First-principles data

Q: What does PBEsol give for Ti3SeS2 in P-6m2, #187 (-0.5% uniaxial strain along [0001])?
A: The calculated band gap is 0.00 eV.

Q: What does PBEsol give for ZrHfPb2O6 in P4/mmm, #123 (at 5 GPa)?
A: The calculated band gap is 2.33 eV.